Crystal  Space group  Case  Method  Remark  Result
CaSb  P63/mmc  (10-10) surface, 16.4 Å film  revTPSS  doubtful  vacuum work function 2.90 eV
Yb4Rh7Sb6  Im-3m  Co(Rh) (6-fold site), 1 in 14  r²SCAN  -  a 8.724 Å; doped-site bond distance d_avg, averaged over the 6 nearest neighbours 2.786 Å; atomic volume change ΔΩ/Ω_0 0.185 %
Ti3TaGa2C2  P3m1  Si(C) (next to 6 Ti), 1 in 8  r2SCAN+SOC  -  DOS within ~0.4 eV of E_F 0.363 states/eV per atom
Ga3Al2N4P  Cm  -  r2SCAN+D3(BJ)-ATM  -  calculated largest E_g near the Fermi energy 0.823 eV; calculated energy gap between occupied and unoccupied states 0.823 eV
Cs2HfF4Cl2  C2/m  -  evGW0@r2SCAN  -  calculated largest E_g near the Fermi energy 9.189 eV; calculated energy gap between occupied and unoccupied states 9.189 eV
InAl4P2As3(1 0 0) slab  Imm2  6.0 Å film  PBEsol+D3(BJ)  -  ionization energy 5.03 eV
NbTeSeI2  C2/m  sheet, 1 layer  rev-vdW-DF2  -  ionization energy 5.02 eV
RhPt3(11-20) slab  R-3m  8.2 Å film  vdW-DF-cx  doubtful: it includes the strain energy of another functional's geometry  surface energy 2.78 J m⁻²
AgCu2PS4  Pmn21  -  HSE  -  calculated largest E_g near the Fermi energy 2.491 eV; calculated energy gap between occupied and unoccupied states 2.491 eV
TiNb2Mo(1 1 0) slab  F-43m  4.5 Å film  GGA-PBEsol  -  surface energy 2.35 J m⁻²
YNi2CuGa4(10-10) slab  R-3m  5.8 Å film  SevenNet-l3i5 (machine-learned potential)  doubtful: the cells may differ in a second way, such as a distortion that only some of them made, so their differences needn't come from the stated change  surface energy 1.14 J m⁻²
NbVRu2  P4/mmm  -  BLYP  -  DOS within ~0.4 eV of E_F 0.915 states/eV per atom
TiS2  -  two-dimensional (2D) nanosheet  HSE12  -  EA 5.43 eV
ZnScAlSnN4  Pm  -  GGA-PBEsol  doubtful  ε(0) 12.4
Sc4SnBiN2  P-6m2  -  HSE  -  DOS within ~0.4 eV of E_F 0.372 states/eV per atom
Zr5Ni4Al  P4/m  V substituting for Zr (4-fold site), 1 in 15  r²SCAN  -  energy of substitution 0.75 eV
ordered ScTe0.375Se0.625  Imm2  -  AM05  -  calculated E_g 0.00 eV
CaOBr  C2/m  neutral Ca vacancy, 24-atom cell  LDA  doubtful: the moment doesn't fit the electron count, so bands are partly filled on this k-mesh  net spin magnetic moment per cell 0.974 μ_B; largest single-site spin moment (m_max) 0.203 μ_B
AuSn(1 0 0) slab  Pnma  4.3 Å film  TM  doubtful: it includes the strain energy of another functional's geometry  surface energy 0.80 J m⁻²
ZnAlPS  R3m  -  HSE  -  a 3.856 Å; length of lattice vector c 18.83 Å; theoretical density 3.192 g/cm³; avg. NN distance r_NN 2.328 Å; min. internuclear distance 2.306 Å
Pb3Sn2SeTe4(1 1 0) slab  I4/mmm  6.3 Å film  optB88-vdW  -  EA 3.66 eV
Sc2S2Se(1 0 0) slab  Immm  3.7 Å film  HSE  -  calculated E_g 2.43 eV
BaSrCu6O8  Immm  -  GGA-PBEsol  doubtful  arithmetic mean of the Voigt and Reuss shear moduli 36.91 GPa; aggregate Young's modulus Y (VRH) 97.16 GPa; frequency of the highest optical mode at Γ in the computed cell 583.1 cm-1; BaCu3O4–SrCu3O4 mixing energy (Cmmm endmembers as reference) 2.343 meV atom⁻¹; polycrystalline Poisson's ratio ν (Hill average) 0.316; longitudinal sound speed in the polycrystalline material 5.004 km/s
La2FePdO6  R-3  neutral Fe-on-La antisite, 30-atom cell  HSE  not the ground state  DOS within ~0.4 eV of E_F 0.088 states/eV per atom; spin polarisation near the Fermi level -98.07 %; net spin magnetic moment per cell 17 μ_B; largest single-site spin moment (m_max) 4.097 μ_B